First-principles data

ZnCdTe (Zn content 62.5%)/Hg0.4375Cd0.5625S0.5625Se0.4375 heterojunction on GaSb(001) by HSE06 + spin-orbit coupling -> electron barrier from the first layer into the second -1.489 eV, hole barrier from the first layer into the second 0.751 eV, computed first layer's gap 1.615 eV, computed second layer's gap 0.877 eV
Fm-3m PbSe(110) on C2/m As2Te3(201) by r2SCAN+rVV10 -> work of separation 0.37 J/m², shortest distance across 3.24 Å, interface dipole 0.12 eV